Computed values

Within PBEsol ΔSCF on r2SCAN+rVV10 geometries, a C atom (in CH3; bonded to 3 H, and to Si of the surface) of reacted AlMe2Cl (split into CH3AlCl (on O) and CH3 (on Si)) on dehydrated amorphous SiO2 surface exposing strained silicon atoms and bearing 1.4 free OH groups per square nanometer (adsorbate coverage of 0.69 per nm²) (remark: not checked against measurements; one small patch, and a learned potential made the glass; the surface is metastable, as it has a lower form; other products may be lower) is found to have a shift in C 1s binding energy from that of C bonded to 3 H and Al in gas-phase dimethylaluminum chloride (DMAC) of 0.55 eV.